{"compound": "amorphous GaF3", "system": "top Ga atom (originally bonded to 5 F) carrying 1 PMe3, 1.39 nm² cell", "method": "r²SCAN+rVV10", "remark": "a state may be metastable; one site of one small amorphous model", "Bader charge of the Ga atom [e]": 1.89, "summed ligand Bader charge [e]": 0.51, "outward displacement of the Ga atom [Å]": 0.24, "shortest bond distance from the Ga atom to the surface [Å]": 1.85, "number of bonds still linking the Ga atom to the surface": 3}